Calculated properties

full matrix elements in PBEsol, on HSE06's bands gives TlRbS₂ [I4/mcm] (carriers: electrons) an electron mobility μ_e (full matrix elements) of 100 cm²/Vs.

full matrix elements in PBEsol, on HSE06's bands predicts that BeNH [P4/nmm] (carriers: electrons) has an electron mobility μ_e (full matrix elements) of 600 cm²/Vs.

full matrix elements in PBEsol, on HSE06's bands predicts that Sr2OBr2 [Ibam] (carriers: electrons) has an electron mobility μ_e (full matrix elements) of 42 cm²/Vs.

full matrix elements in PBEsol, on HSE06's bands gives Cu₃K₃P₂ [R-3m] (carriers: electrons) an electron mobility μ_e (full matrix elements) of 83 cm²/Vs.

full matrix elements in PBEsol, on HSE06's bands gives AlRbTe₂ [I4/mcm] (carriers: electrons) an electron mobility μ_e (full matrix elements) of 110 cm²/Vs.

full matrix elements in PBEsol, on HSE06's bands predicts that ZnBaO₂ [P3₁21] (carriers: electrons) has an electron mobility μ_e (full matrix elements) of 64 cm²/Vs.